amorphous InGaZnO4 of low density (5.24 g/cm³), In atom (bonded to 6 O; 3.39 Å from the defect) at interstitial H (charge +1; as a hydroxyl; nearest metals Ga at 2.4 Å, Zn at 2.4 Å, In at 3.1 Å, Ga at 3.3 Å and Ga at 3.3 Å); r²SCAN (remark: not checked against measurements; a learned potential made the glass; without the cell's charged background, about 0.2 eV higher per unit of positive charge; with the core hole its sign may differ); initial-state In 1s binding energy relative to the average for indium in the defect-free film: 0.45 eV; defect-induced initial-state shift in the In 1s binding energy of the same atom: 0.19 eV